RPBE//rev-vdW-DF2 run on adsorbed MoN on β-phase Mo2N(001) with a mixed Mo–N termination (remark: the same calculation in rev-vdW-DF2 missed its lab check) finished: formation energy, ΔE_form, using solid Mo, NH3 gas and H2 gas as references = 1.80 eV
r2SCAN with HSE06 band edges run on ordered PbZr0.5Ti0.5O3 [R3m], substitutional nitrogen impurity at the oxygen site (N_O), at the 9b position, nearest neighbors 1 Zr, 1 Ti and 1 Pb, mean distance 2.19 Å (remark: the host's gap is unsure; this method missed its lab check) finished: (4+/-) defect level above the top of the valence band = 1.22 eV, (4+/-) defect level below the bottom of the conduction band = 2.66 eV
HSE06 + Boltzmann transport with a constant mean free path run on LuNiBC [P4/nmm], r2SCAN-relaxed structure (remark: not checked against measurements) finished: transverse Lorentz-force magnetoresistance Δρ/ρ (mean over three axes, B × MFP = 100 T nm) = 0.31 %, transverse Lorentz-force magnetoresistance Δρ/ρ (mean over three axes, B × MFP = 1000 T nm) = 14 %, longitudinal orbital magnetoresistance Δρ/ρ at Bℓ = 100 T nm, averaged over three axes = 0.049 %, longitudinal orbital magnetoresistance Δρ/ρ at Bℓ = 1000 T nm, averaged over three axes = 1.5 %
ωB97M-V//ωB97X-D3(BJ) run on gaseous Si(SiH3)Cl, name: chloro(silyl)silicon finished: spin multiplicity of the lowest electronic state = 1